{"compound": "the reaction IrO(cod)* → IrO* + cod* on Ir(111)", "system": "cod: 1,5-cyclooctadiene", "method": "r²SCAN+rVV10//rev-vdW-DF2", "remark": "this method puts whole depositions too far uphill", "reaction energy with each species adsorbed separately [eV]": 0.05}
{"compound": "dissociative attachment process e + NbH4 → H + NbH3⁻ in the gas phase", "method": "PBE0-D3(BJ)//ωB97X-D3(BJ)", "remark": "not checked against measurements", "thermochemical threshold at 0 K [eV]": 1.24}
{"compound": "Ni3Si", "space_group": "Pm-3m, #221", "system": "O at an interstitial site (O_{i}), ground-state configuration, O adjacent to 1 Si and 3 Ni, for H2O reacting to give dissolved O and free H2", "method": "PBEsol on rescaled r²SCAN geometries", "remark": "not checked against measurements", "heat of solution without zero-point correction [eV]": 3.71, "heat of solution with the ZPE correction calculated in r2SCAN [eV]": 3.52}
{"compound": "freestanding (100)-oriented Hf0.5Zr0.5O2 thin film 6 cation layers thick, cut from the ferroelectric orthorhombic Pca2_1 phase", "system": "bare slab in a 2×1 supercell, with c as the polar axis and Hf planes alternating with Zr planes", "method": "one-shot HSE06 on r²SCAN+rVV10 orbitals and geometries", "remark": "not checked against measurements; the k-mesh can miss a band edge", "ionization energy I at the face with positive polarization charge [eV]": 8.25, "ionisation potential at the negatively polarised face [eV]": 8.97, "EA of the positively polarized surface [eV]": 3.03, "electron affinity E_vac − EC on the side with negative bound polarization charge [eV]": 3.75, "calculated band-gap energy (counting any surface states) [eV]": 5.22}
{"compound": "Si–C bond cleavage in the SiC or SiCO cluster model Si(CH2SiH3)(OH)2-CH2SiH3 by OH⁻ in aqueous solution", "system": "3 additional explicit H₂O, etchant at 1 mol L⁻¹, associative reaction path", "method": "LC-ωPBE-D3(BJ)/SMD//B3LYP-D4", "remark": "this method missed its lab check", "free energy of activation ΔG_act (25 °C, max. rise from reactants or any prior minimum) [kJ mol⁻¹]": 127.3, "log10 of the per-bond transition state theory rate in s⁻¹ at 25 °C in 1 M etchant": -9.5}
{"compound": "surface reaction NH3* → NH2* + H* over Ru(0001) in the presence of 1.9 adsorbed acac groups per nm²", "system": "1.59 nm² cell, acac: acetylacetonate", "method": "harmonic transition-state theory on optB88-vdW//rev-vdW-DF2", "remark": "the same calculation in rev-vdW-DF2 missed its lab check on clean surfaces' barriers; the barrier may be too high, as the path starts above the reactants' lowest state", "log₁₀ of the forward rate constant kf (s⁻¹) at 200 °C": -2.4, "log₁₀ of the forward rate constant kf (s⁻¹) at 300 °C": 0.5, "log₁₀ of the forward rate constant kf (s⁻¹) at 400 °C": 2.6, "log10 of the reverse rate constant in s⁻¹ at 300 °C, per site at unit coverages": 1.9}
{"compound": "amorphous In-Zn-O with In:Zn = 1:3", "system": "Zn atom (bonded to 4 O; 3.33 Å from the defect) at interstitial H (charge -1; as a hydroxyl; nearest metals Zn at 2.6 Å, In at 2.7 Å, In at 2.8 Å, Zn at 2.9 Å and Zn at 2.9 Å)", "method": "r2SCAN", "remark": "such values missed their lab check; a learned potential made the glass; it may ionize in a larger cell; metals trap two of the electrons, and in HSE06 such forms are almost never as stable as charge +1", "zinc-67 quadrupolar coupling C_Q [MHz]": 22.9, "quadrupole asymmetry parameter η": 0.61}
{"compound": "adsorbed SiH3Cl on bare Rh(111)", "system": "coverage 1.01 per nm², reacted: split into SiCl (on Rh) and 3 × H (on Rh), 3 Si-H bonds opened", "method": "r²SCAN+rVV10", "remark": "this method missed its lab check", "adsorption energy of the reacted state relative to the gas-phase molecule (negative if exothermic) [eV]": -4.17}
{"compound": "InGaZnO4 quenched into the amorphous state at 270 K ps⁻¹", "system": "In atom (bonded to 6 O; 3.49 Å from the defect) at an O vacancy holding two H (charge +2; as one H on metal and a hydroxyl; the missing O was bonded to 3 Zn; nearest metals Zn at 1.8 Å, Zn at 2.2 Å, Zn at 2.5 Å, Zn at 3.2 Å and In at 3.7 Å)", "method": "r2SCAN", "remark": "not checked against measurements; a learned potential made the glass; without the cell's charged background, about 0.2 eV higher per unit of positive charge; with the core hole its sign may differ", "initial-state In 1s core-level binding energy shift relative to the In average in the defect-free film [eV]": -0.02, "In 1s binding energy shift in the initial-state approximation, relative to the same atom without the defect [eV]": 0.17}
{"compound": "amorphous InGaZnO_x (In/Ga/Zn molar ratio 5/1/6)", "system": "O atom (neighbours Zn at 2.12 Å (which has 4 O), In at 2.13 Å (5 O), In at 2.16 Å (5 O), Zn at 2.17 Å (5 O); 2.27 Å from the defect) at an O vacancy (charge +2; the missing O was bonded to 1 In and 3 Zn; nearest metals Zn at 2.0 Å, In at 2.3 Å, Zn at 2.4 Å, Zn at 2.5 Å and In at 3.6 Å)", "method": "LAK ΔSCF on r²SCAN geometries", "remark": "not checked against measurements; a learned potential made the glass; without the cell's charged background, about 0.2 eV higher per unit of positive charge", "O 1s BE shift vs. mean O BE of the defect-free film [eV]": 0.28}
{"compound": "densified amorphous SiO2", "system": "one CO2 molecule", "method": "r²SCAN on r²SCAN+rVV10 geometries", "remark": "not checked against measurements; the glass is a bond-switching model", "binding energy at the deepest site in the host (free gas as zero, negative if bound, median across 5 cells) [eV]": 0.17}
{"compound": "gaseous ZrF4(NCMe)⁺", "system": "doublet, rearranged, cation of: (acetonitrile)tetrafluorozirconium", "method": "ωB97X-D3(BJ)", "Hirshfeld charge of the zirconium atom [e]": 1.18, "lowest F Hirshfeld atomic charge [e]": -0.21, "highest Hirshfeld charge on any F atom [e]": 0.04, "Hirshfeld Nα − Nβ for the Zr atom": 0.05, "minimum F atomic spin population (Hirshfeld)": 0.01, "most positive spin population of an individual fluorine atom from Hirshfeld analysis": 0.04}
{"compound": "gaseous Zr(NH2)2(NMe2)", "system": "name: diamido(dimethylamido)zirconium", "method": "ωB97M-V//ωB97X-D3(BJ)", "remark": "not checked against measurements", "IE_v [eV]": 5.56, "adiabatic ionisation energy [eV]": 5.50, "adiabatic electron affinity (AEA) [eV]": 0.10, "VDE (anion) [eV]": 0.30}
{"compound": "Si44N62H26 model of a-SiN:H with 20% hydrogen content", "system": "reaction Si-H + H2 → Si-H + H2 of one molecule with one Si-H bond, min. found across such bonds", "method": "r²SCAN on r²SCAN+rVV10 geometries", "remark": "barely checked against measurements; the glass is a bond-switching model; probably about 0.2 eV too low, to judge by coupled cluster on molecules", "transition-state energy relative to the gas-phase molecule and pristine glass [eV]": 1.79}
{"compound": "clean (110) surface of RuAl", "system": "surface Ru atom (bonded to 6 Al and 4 Ru, and to 2 C and Co of the adsorbate; 0.3 Å above the adsorbate-free surface's top heavy atom) beside reacted CoCp2 (split into C10H8Co (on Ru) and 2 × H (on Ru)), at a coverage of 1.00/nm²", "method": "r²SCAN+rVV10", "remark": "other products may be lower", "surface–adsorbate Ru–Co bond length [Å]": 2.85}
{"compound": "reaction 2 Rh(acac)(CO)2(g) + 5 Al(CH3)3(g) → Rh2Al5(s) + 2 CH3CCC(CH3)O(g) + 13/2 C2H2(g) + 6 CO(g) + 17 H2(g)", "system": "acac: acetylacetonate", "method": "optB88-vdW//rev-vdW-DF2", "remark": "this method missed its lab check, putting depositions too far uphill", "reaction energy from total electronic energies [eV]": 26.20, "thermodynamic driving force as ΔG of reaction at 200 °C, each gas at 1 bar [eV]": 8.13, "thermodynamic driving force as ΔG of reaction at 300 °C, each gas at 1 bar [eV]": 5.12, "thermodynamic driving force as ΔG of reaction at 400 °C, each gas at 1 bar [eV]": 2.08}